Relaxed structures from a DFT study of Ge on B's site at the As core of the 90° Shockley partial in BAs (F-43m)

They can include metastable forms and reference structures, such as a clean host or a free molecule. Learned potentials proposed many of the starting structures, and made any amorphous part.

The defect in the dipole's cell (As288B287Ge, charge +1), relaxed in r2SCAN:
576
Lattice="16.5858 -16.6472 0.0114 18.557 16.6472 -0.0169 0 0 13.5337" pbc="T T T"
As 17.334 -14.203 0.02
B 19.245 -13.496 0.021
As 13.299 -11.429 0.011
As 19.156 -11.426 0.015
B 15.249 -10.732 0.015
B 21.073 -10.708 0.01
As 9.286 -8.66 0.011
As 15.208 -8.651 0.011
As 21.04 -8.656 0.008
B 17.165 -7.966 0.011
As 17.177 -5.891 0.011
As 22.981 -5.929 0.003
B 24.929 -5.277 0.018
B 7.256 -5.165 0.008
B 13.266 -5.171 0.007
B 19.139 -5.208 0.008
As 24.953 -3.231 0.02
As 7.189 -3.075 0.001
As 13.34 -3.086 0.008
As 19.212 -3.135 0.008
B 21.183 -2.459 -0.002
B 3.215 -2.427 0.022
B 15.353 -2.415 0.009
As 15.567 -0.341 0.023
B 0.99 0.356 0.03
B 17.551 0.351 0.005
As 17.789 2.423 0.01
As 30.02 2.396 0.001
As 6.493 2.486 0.005
As 12.062 2.551 0.024
B 19.779 3.118 0.007
B 25.833 3.064 -0.003
B 31.956 3.14 0.002
B 13.999 3.175 0.01
As 14.076 5.224 0.009
As 19.887 5.194 0.007
As 25.847 5.175 -0.005
B 16.019 5.901 0.006
B 21.871 5.878 0.009
B 27.85 5.869 -0.005
As 10.251 7.972 -0.006
As 16.053 7.961 0.006
As 21.905 7.964 0.006
B 12.19 8.633 0.017
B 17.993 8.659 0.003
B 23.873 8.662 0.008
As 12.183 10.672 0.032
As 17.977 10.73 0.001
As 23.858 10.757 0.002
B 14.104 11.371 -0.005
B 19.913 11.433 0
As 19.839 13.509 0
B 15.942 14.181 -0.009
B 26.906 -2.647 0.078
As 2.992 -0.338 0.064
B 6.743 0.393 0.076
As 27.29 -0.678 0.221
B 11.603 0.569 0.296
B 9.95 0.564 0.991
As 29.516 -0.556 1.533
As 9.327 2.538 1.525
B 10.282 -5.119 1.648
As 10.303 -3.003 1.588
B 7.365 5.962 1.642
As 14.416 -14.209 1.707
B 16.342 -13.498 1.711
As 16.242 -11.427 1.706
As 22.042 -11.401 1.692
B 12.284 -10.75 1.704
B 18.177 -10.733 1.705
As 18.137 -8.664 1.702
As 23.932 -8.656 1.679
As 12.249 -8.649 1.697
B 8.292 -7.954 1.707
B 14.222 -7.958 1.705
B 20.077 -7.972 1.701
B 25.875 -8.01 1.697
As 25.871 -5.981 1.707
As 14.232 -5.867 1.706
As 20.084 -5.913 1.701
As 8.291 -5.83 1.695
B 16.214 -5.193 1.705
B 22.031 -5.245 1.697
As 22.077 -3.187 1.699
As 4.244 -3.1 1.716
As 16.29 -3.114 1.708
B 24.029 -2.555 1.713
B 29.705 -2.58 1.697
B 6.199 -2.363 1.728
B 12.386 -2.352 1.682
B 18.278 -2.43 1.701
As 24.033 -0.498 1.677
As 18.467 -0.356 1.694
B 20.467 0.34 1.672
B 14.691 0.365 1.726
B 33.235 0.352 1.681
As 14.897 2.439 1.703
As 20.738 2.41 1.692
As 3.643 2.454 1.706
B 16.86 3.125 1.702
B 22.777 3.078 1.693
B 28.955 3.068 1.695
B 5.52 3.192 1.687
B 11.178 3.303 1.684
As 16.964 5.196 1.698
As 22.858 5.172 1.697
As 28.863 5.183 1.691
As 11.204 5.306 1.693
B 24.858 5.846 1.714
B 13.142 5.931 1.698
B 18.925 5.891 1.697
As 13.16 7.966 1.705
As 18.965 7.967 1.696
As 24.877 7.966 1.701
B 15.089 8.654 1.697
B 20.923 8.664 1.695
As 15.074 10.709 1.696
As 20.91 10.747 1.694
B 16.993 11.418 1.691
B 22.863 11.46 1.694
As 16.921 13.486 1.684
B 18.831 14.201 1.688
As 18.621 16.292 1.696
B 27.801 -5.321 1.759
As 27.797 -3.289 1.804
As 12.726 -0.283 1.768
B 3.966 0.376 1.767
As 26.851 2.59 1.752
As 6.034 -0.266 1.866
Ge 26.209 0.349 1.974
As 9.845 -0.237 3.027
B 8.351 3.274 3.247
B 9.404 -2.297 3.289
As 32.283 -0.383 3.338
B 30.231 0.323 3.315
As 8.332 5.295 3.313
As 17.338 -14.203 3.402
B 19.246 -13.492 3.405
As 13.292 -11.438 3.397
As 19.155 -11.428 3.397
B 15.245 -10.739 3.397
B 21.074 -10.726 3.391
As 9.283 -8.664 3.399
As 15.207 -8.657 3.395
As 21.036 -8.672 3.39
B 17.164 -7.971 3.394
B 22.968 -7.992 3.378
B 11.256 -7.942 3.386
As 22.964 -5.956 3.39
As 17.177 -5.896 3.394
As 11.258 -5.826 3.369
B 24.907 -5.333 3.396
B 13.254 -5.155 3.398
B 19.137 -5.211 3.393
B 7.308 -5.105 3.397
As 24.907 -3.318 3.41
As 30.643 -3.212 3.408
As 13.307 -3.061 3.407
As 19.208 -3.139 3.393
As 7.297 -2.969 3.391
B 21.17 -2.459 3.392
B 3.197 -2.432 3.399
B 15.337 -2.407 3.405
As 21.306 -0.379 3.391
As 2.974 -0.34 3.413
As 15.547 -0.335 3.441
B 23.257 0.295 3.374
B 0.998 0.358 3.388
B 11.788 0.395 3.442
B 17.555 0.352 3.412
As 17.794 2.424 3.394
As 23.715 2.363 3.409
As 29.983 2.402 3.38
As 12.025 2.48 3.372
As 6.471 2.555 3.393
B 13.974 3.14 3.392
B 19.787 3.116 3.387
B 31.941 3.127 3.378
As 14.063 5.205 3.389
As 19.892 5.195 3.387
B 16.011 5.889 3.389
B 21.878 5.881 3.387
B 27.849 5.861 3.399
B 10.251 5.964 3.377
As 10.252 7.987 3.389
As 16.047 7.952 3.387
As 21.914 7.974 3.385
B 12.195 8.631 3.401
B 17.988 8.654 3.387
B 23.888 8.68 3.39
As 12.191 10.662 3.422
As 17.973 10.726 3.383
As 23.886 10.791 3.383
B 14.102 11.38 3.395
B 19.908 11.428 3.383
As 19.83 13.502 3.378
B 15.94 14.181 3.374
B 26.813 -2.635 3.536
B 25.832 3.06 3.495
As 25.84 5.171 3.45
B 6.925 0.561 3.692
As 26.48 -0.68 4.068
B 8.569 0.555 4.401
As 9.189 2.519 4.926
As 10.29 -3.002 5.04
As 24.155 -0.589 4.968
B 33.224 0.349 5.044
B 7.372 5.949 5.03
As 14.403 -14.214 5.088
B 16.335 -13.505 5.093
As 16.238 -11.431 5.091
As 22.04 -11.393 5.091
B 12.289 -10.741 5.088
B 18.174 -10.737 5.09
As 18.133 -8.668 5.088
As 23.936 -8.66 5.066
As 12.256 -8.647 5.079
B 8.289 -7.956 5.092
B 14.224 -7.957 5.085
B 20.073 -7.979 5.083
B 25.873 -7.996 5.089
As 25.872 -5.968 5.101
As 14.237 -5.871 5.084
As 20.079 -5.921 5.085
As 8.29 -5.836 5.086
B 22.022 -5.257 5.081
B 27.812 -5.33 5.131
B 16.217 -5.195 5.086
B 10.275 -5.12 5.066
As 22.058 -3.211 5.086
As 4.223 -3.119 5.083
As 16.298 -3.119 5.088
B 23.994 -2.603 5.088
B 29.663 -2.512 5.087
B 6.158 -2.367 5.081
B 18.283 -2.429 5.087
B 12.336 -2.346 5.12
As 18.473 -0.354 5.098
As 29.488 -0.414 5.059
B 20.446 0.347 5.087
B 3.847 0.372 5.118
B 14.573 0.371 5.146
As 14.882 2.438 5.091
As 20.726 2.417 5.084
As 3.64 2.46 5.087
B 16.856 3.121 5.083
B 22.75 3.098 5.086
B 28.967 3.1 5.098
B 5.524 3.212 5.09
B 11.128 3.174 5.059
As 11.176 5.231 5.063
As 16.962 5.195 5.081
As 22.847 5.186 5.085
As 28.885 5.187 5.085
B 13.121 5.895 5.081
B 18.926 5.887 5.079
B 24.839 5.88 5.112
As 13.148 7.944 5.088
As 18.964 7.963 5.077
As 24.869 7.982 5.09
B 15.085 8.634 5.079
B 20.921 8.657 5.078
As 15.076 10.689 5.077
As 20.905 10.74 5.073
B 16.993 11.415 5.073
B 22.855 11.447 5.074
As 16.926 13.488 5.068
B 18.839 14.2 5.069
As 18.635 16.292 5.056
As 27.809 -3.306 5.177
As 5.799 -0.286 5.171
As 12.494 -0.259 5.241
As 27.001 2.36 5.179
B 27.559 0.322 5.415
As 8.675 -0.267 6.404
B 9.134 -2.326 6.664
As 21.404 -0.384 6.739
As 32.367 -0.377 6.747
B 23.453 0.307 6.72
B 30.425 0.305 6.718
As 23.749 2.374 6.748
B 8.348 3.253 6.66
As 8.323 5.278 6.717
As 17.335 -14.204 6.787
B 19.246 -13.496 6.788
As 13.293 -11.437 6.782
As 19.157 -11.425 6.782
B 15.245 -10.735 6.783
B 21.074 -10.707 6.777
As 9.283 -8.67 6.783
As 15.206 -8.654 6.78
As 21.042 -8.654 6.776
B 11.258 -7.958 6.768
B 17.163 -7.967 6.78
B 22.979 -7.971 6.761
As 11.271 -5.851 6.75
As 17.177 -5.892 6.78
As 22.985 -5.924 6.773
B 24.933 -5.268 6.789
B 7.256 -5.165 6.776
B 13.263 -5.173 6.775
B 19.139 -5.207 6.778
As 24.963 -3.217 6.804
As 30.648 -3.231 6.763
As 7.189 -3.074 6.768
As 13.338 -3.087 6.776
As 19.213 -3.134 6.78
B 21.182 -2.456 6.774
B 3.215 -2.427 6.788
B 15.351 -2.415 6.778
As 2.992 -0.338 6.828
As 15.565 -0.341 6.793
B 0.991 0.356 6.795
B 6.743 0.393 6.843
B 17.547 0.351 6.777
As 17.789 2.423 6.777
As 30.008 2.38 6.783
As 6.493 2.486 6.771
As 12.062 2.551 6.79
B 25.82 3.024 6.804
B 19.78 3.12 6.775
B 31.948 3.132 6.775
B 13.999 3.175 6.776
As 25.847 5.145 6.785
As 14.076 5.223 6.775
As 19.887 5.195 6.774
B 10.25 5.94 6.752
B 16.019 5.901 6.772
B 21.869 5.877 6.777
B 27.841 5.854 6.771
As 10.252 7.969 6.761
As 16.053 7.961 6.772
As 21.904 7.964 6.773
B 12.193 8.625 6.784
B 17.993 8.659 6.769
B 23.871 8.665 6.779
As 12.188 10.66 6.803
As 17.977 10.73 6.766
As 23.857 10.759 6.77
B 14.107 11.367 6.762
B 19.914 11.433 6.766
As 19.839 13.509 6.765
B 15.946 14.177 6.758
B 26.91 -2.586 6.882
B 11.602 0.569 7.063
As 27.245 -0.591 7.229
B 9.949 0.563 7.758
As 29.516 -0.562 8.319
As 9.327 2.538 8.292
As 23.933 -8.656 8.446
B 10.28 -5.12 8.415
As 10.302 -3.003 8.355
B 12.384 -2.353 8.449
B 20.471 0.342 8.442
B 33.246 0.35 8.445
B 7.365 5.962 8.409
As 14.42 -14.211 8.473
B 16.344 -13.498 8.477
As 16.243 -11.426 8.473
As 22.043 -11.401 8.459
B 12.262 -10.777 8.472
B 18.178 -10.731 8.472
As 12.239 -8.666 8.464
As 18.14 -8.66 8.469
B 8.29 -7.956 8.474
B 14.214 -7.967 8.472
B 20.081 -7.966 8.468
B 25.876 -8.011 8.463
As 25.874 -5.984 8.473
As 14.229 -5.873 8.473
As 20.093 -5.903 8.468
As 8.29 -5.832 8.462
B 27.807 -5.333 8.521
B 16.211 -5.195 8.473
B 22.043 -5.224 8.465
As 22.105 -3.158 8.467
As 4.243 -3.099 8.483
As 16.288 -3.115 8.476
B 29.709 -2.591 8.465
B 24.057 -2.496 8.484
B 6.199 -2.363 8.495
B 18.277 -2.429 8.47
As 18.47 -0.355 8.462
As 24.227 -0.413 8.454
As 12.724 -0.283 8.535
B 3.966 0.376 8.533
B 14.688 0.365 8.493
As 26.739 2.319 8.541
As 14.897 2.44 8.47
As 20.739 2.411 8.459
As 3.644 2.454 8.472
B 28.879 2.988 8.467
B 16.86 3.126 8.469
B 22.776 3.078 8.462
B 5.521 3.192 8.453
B 11.178 3.302 8.451
As 28.832 5.127 8.459
As 16.963 5.197 8.465
As 22.857 5.17 8.464
As 11.205 5.304 8.46
B 24.857 5.842 8.483
B 13.143 5.928 8.465
B 18.924 5.892 8.464
As 13.163 7.96 8.472
As 18.964 7.968 8.463
As 24.876 7.963 8.468
B 15.091 8.651 8.464
B 20.922 8.664 8.462
As 15.077 10.706 8.463
As 20.909 10.748 8.46
B 16.996 11.416 8.458
B 22.861 11.462 8.461
As 16.925 13.484 8.451
B 18.833 14.2 8.455
As 18.627 16.291 8.46
As 27.806 -3.307 8.565
As 6.034 -0.266 8.633
B 26.183 0.288 8.706
As 9.844 -0.237 9.793
B 8.351 3.274 10.014
B 22.97 -7.987 10.143
As 11.257 -5.829 10.134
B 9.404 -2.296 10.056
As 21.342 -0.373 10.141
As 32.302 -0.382 10.103
B 23.299 0.304 10.118
B 30.274 0.317 10.066
As 29.982 2.391 10.134
As 12.025 2.48 10.139
B 31.939 3.125 10.139
As 8.332 5.294 10.079
B 10.251 5.963 10.143
As 23.885 10.793 10.148
As 19.83 13.502 10.146
B 15.946 14.179 10.141
As 17.34 -14.202 10.168
B 19.248 -13.491 10.171
As 13.29 -11.442 10.16
As 19.156 -11.426 10.163
B 15.244 -10.739 10.162
B 21.075 -10.723 10.157
As 9.281 -8.673 10.162
As 15.207 -8.658 10.161
As 21.039 -8.669 10.156
B 17.164 -7.969 10.16
B 11.252 -7.947 10.151
As 17.179 -5.894 10.16
As 22.971 -5.949 10.153
B 24.913 -5.324 10.157
B 13.252 -5.157 10.164
B 19.141 -5.206 10.159
B 7.308 -5.104 10.163
As 24.925 -3.306 10.162
As 30.651 -3.217 10.172
As 13.306 -3.062 10.174
As 19.216 -3.135 10.157
As 7.296 -2.969 10.158
B 3.198 -2.432 10.166
B 15.335 -2.408 10.171
B 21.18 -2.449 10.154
As 2.974 -0.34 10.18
As 15.545 -0.335 10.207
B 1 0.358 10.155
B 11.786 0.395 10.209
B 17.552 0.353 10.175
As 17.794 2.424 10.16
As 23.715 2.364 10.182
As 6.47 2.555 10.16
B 25.812 3.018 10.237
B 13.974 3.14 10.159
B 19.787 3.118 10.153
As 25.844 5.139 10.196
As 14.063 5.204 10.157
As 19.891 5.196 10.153
B 27.842 5.848 10.158
B 16.011 5.889 10.156
B 21.876 5.881 10.153
As 10.253 7.985 10.154
As 16.048 7.952 10.155
As 21.913 7.975 10.152
B 12.198 8.625 10.165
B 17.989 8.654 10.154
B 23.887 8.683 10.153
As 12.195 10.653 10.182
As 17.973 10.725 10.151
B 14.106 11.375 10.162
B 19.908 11.428 10.15
B 26.826 -2.605 10.265
As 26.517 -0.6 10.548
B 6.924 0.561 10.459
B 8.568 0.555 11.168
As 24.22 -0.571 11.701
As 9.189 2.519 11.693
As 14.406 -14.212 11.85
As 23.936 -8.66 11.831
As 12.256 -8.646 11.843
B 20.075 -7.976 11.848
As 14.238 -5.87 11.849
As 20.083 -5.916 11.85
As 8.29 -5.836 11.85
B 22.028 -5.249 11.844
B 10.275 -5.12 11.831
As 22.073 -3.2 11.844
As 10.29 -3.002 11.806
B 24.015 -2.584 11.838
B 29.665 -2.511 11.847
B 6.157 -2.367 11.848
B 18.285 -2.428 11.849
As 29.518 -0.408 11.791
B 20.45 0.348 11.83
B 33.233 0.35 11.809
B 11.127 3.174 11.826
As 11.176 5.232 11.83
As 16.962 5.195 11.849
As 28.888 5.188 11.842
B 7.372 5.949 11.796
B 13.121 5.896 11.849
B 18.926 5.887 11.846
As 18.964 7.963 11.845
As 24.869 7.982 11.847
B 15.085 8.635 11.847
B 20.921 8.657 11.845
As 15.076 10.689 11.845
As 20.905 10.74 11.841
B 16.993 11.415 11.842
B 22.855 11.447 11.84
As 16.927 13.488 11.836
B 18.839 14.201 11.838
As 18.639 16.293 11.825
B 16.337 -13.503 11.857
As 16.239 -11.43 11.856
As 22.04 -11.393 11.857
B 12.29 -10.74 11.851
B 18.175 -10.736 11.855
As 18.135 -8.666 11.853
B 8.289 -7.956 11.853
B 14.225 -7.956 11.85
B 25.873 -7.996 11.854
As 25.873 -5.968 11.861
B 27.813 -5.331 11.88
B 16.218 -5.194 11.851
As 27.808 -3.308 11.901
As 4.223 -3.119 11.85
As 16.299 -3.118 11.853
B 12.336 -2.346 11.887
As 18.476 -0.354 11.855
As 5.798 -0.286 11.939
B 3.846 0.372 11.886
B 14.573 0.371 11.912
As 14.882 2.438 11.859
As 20.727 2.418 11.851
As 27.003 2.36 11.91
As 3.64 2.46 11.854
B 16.856 3.121 11.85
B 22.751 3.099 11.851
B 28.968 3.101 11.852
B 5.524 3.212 11.857
As 22.847 5.186 11.85
B 24.84 5.88 11.853
As 13.148 7.945 11.856
As 12.494 -0.259 12.008
B 27.568 0.318 12.001
As 8.675 -0.266 13.171
B 9.135 -2.327 13.43
B 23.431 0.302 13.449
B 8.348 3.254 13.427
B 11.262 -7.952 13.532
B 22.977 -7.974 13.526
As 11.273 -5.847 13.515
As 30.643 -3.227 13.526
As 21.386 -0.384 13.485
As 32.367 -0.372 13.511
B 30.425 0.317 13.472
As 23.753 2.373 13.519
As 8.323 5.279 13.483
B 10.25 5.942 13.519
